Calculations on ScPdAl (Pnma) with r²SCAN yield a volume per atom of 17.6 A^3/atom.
With r2SCAN+U, we obtain for Li3Fe2(PO4)2F2 (P-1) a volume per atom of 10.4 A^3/atom.